First-principles data

We ran PET-OMat-S (machine-learned potential) on MoRu8 (I4/mmm) and found that its atomic volume is 14.0 Å3/atom. When Ti2SnSSe5 (Cm) is calculated with SCAN+rVV10, the atomic volume is 23.4 Å3/atom. We ran PET-OMat-S (machine-learned potential) on Hf2FeCo3 (P6_3/mmc) and found that its atomic volume is 13.6 Å3/atom. We ran r2SCAN+D3(BJ) on TaTi2Se4Te2 (P3m1) ((0001) in-plane biaxial strain of +2%) and found that its strain perpendicular to the (0001) plane is -1.390 %. When Ta3SnSi (Cmmm) is calculated with PET-OMat-S (machine-learned potential), the shear modulus (VRH average) is 74.14 GPa, the Hill-averaged Young's modulus is 194.5 GPa, the VRH Poisson's ratio is 0.312, the longitudinal sound speed in the polycrystalline material is 4.595 km/s, the aggregate shear-wave velocity V_S is 2.404 km/s and the elastic-constant Debye temperature T_D is 306.3 K. We ran PBEsol on CaTeSe2 (P4mm) (in the BaTeSe2 lattice) (remark: doubtful: the k-mesh, or the interpolation on it, may be too coarse) and found that its N(E) within ~0.2 eV of E_F is 0.013 states/eV per atom. When Sc2S2Te (Immm) is calculated with HSE06, the calculated minimum direct band gap is 2.175 eV. When Ni3P-type Ta3Ge ((001) in-plane biaxial strain of +3%) is calculated with PBEsol, the calculated band gap E_g is 0.00 eV. When unstrained Ta3Ge (phase not stated) is measured, the band gap is 0 eV (a metal, no gap). When Pb5S2SeTe2 (I4mm) is calculated with LAK, the reflectance at 589 nm is 43.96 %, the optical constant n at 589 nm is 4.646, the optical constant k at λ = 589 nm is 1.133, the optical constant n at 193 nm is 0.899 and the optical constant k at λ = 193 nm is 1.659. We ran PET-OMat-S (machine-learned potential) on ZnNi5 (P-62m) and found that its formation enthalpy is -0.06 eV/atom. When Zr8C4O (P-4m2) ((001) in-plane biaxial strain of +0.5%) is calculated with r²SCAN, the length of lattice vector a is 4.659 angstrom, the c lattice constant is 9.553 angstrom, the calculated density is 6.356 g/cm³, the average nearest-neighbor distance is 2.277 angstrom, the shortest C–neighbor distance in the first coordination shell is 2.201 angstrom and the maximum distance from C to its first-shell neighbors is 2.335 angstrom. When Ti3S4Te2 (P3m1) is calculated with LDA, the calculated band gap E_g is 0.00 eV.